Computed values

La8InGa2 (space group C2/m) was studied in DFT-r2SCAN, where its ρλ product along the least favorable axis equals 42.8 ×10⁻¹⁶ Ω m².

sodium lanthanum double tungstate (space group I-4) was studied in DFT-r2SCAN, where its electron DOS mass mde equals 2.1 m_e, its NC (300 K) equals 7.4e+19 cm⁻³, its energy of the next conduction band above the lowest one equals 0.22 eV, its hole mass equals 3.9 m_e, its hole density-of-states effective mass equals 8.0 m_e and its effective density of states at the valence band edge at 300 K equals 5.7e+20 cm⁻³.

Ca2Pt4AlGe3 (space group P-4m2) was studied in DFT-r2SCAN, where its Fermi-level DOS projected onto Ca 3d orbitals (per eV per Ca atom) equals 0.41, its Fermi-level DOS projected onto Pt 5d orbitals (per eV per Pt atom) equals 0.48, its Fermi-level DOS projected onto Al 3p orbitals (per eV per Al atom) equals 0.41, its Fermi-level DOS projected onto Ge 4s orbitals (per eV per Ge atom) equals 0.040 and its Fermi-level DOS projected onto Ge 4p orbitals (per eV per Ge atom) equals 0.52.

CuPuCl6 (space group C2/m) was studied in DFT-HSE06, where its calculated E_gap equals 2.49 eV.